First-principles data

rutile TiO2 (space group P42/mnm) / GW (G0W0 from PBE) / calculated energy band gap 3.08 eV [measured: band gap 3.02 eV (rutile, indirect)]
AuGaPAs (space group #25) / DFT (PBEsol) / cell volume per atom 21.5 Å³ per atom
GeO2 (space group I41/amd) / SevenNet-0+D3(BJ) (machine-learned potential) / lowest zone-center optical phonon frequency (negative if imaginary) 187.6 cm⁻¹
ordered TiVSi1.5Ge0.5 (space group #6), under uniaxial strain of +2.4% in the [100] direction / MACE-MPA-0 (machine-learned potential) / strain energy per atom 6.320 meV atom⁻¹ / uniaxial stress (tension positive) 5.768 GPa
AlAs (aluminium arsenide), under uniaxial strain of -0.75% in the [111] direction / GFN1-xTB (tight binding) / strain energy per atom 0.371 meV atom⁻¹ / uniaxial stress (tension positive) -0.731 GPa
lanthanum scandium aluminum oxide (LaScAl2O6) (space group #164) / SevenNet-0 (machine-learned potential) / cell volume per atom 12.0 Å³ per atom
scandium gallium oxide (Sc3GaO6) (space group #146), under 20 GPa / DFT (PBEsol) / volume change -10.09 %
Rb2CaSnIBr5 (space group #47) / PBE+D3(BJ) / reciprocal of the direction-averaged inverse hole effective mass 0.142 m_e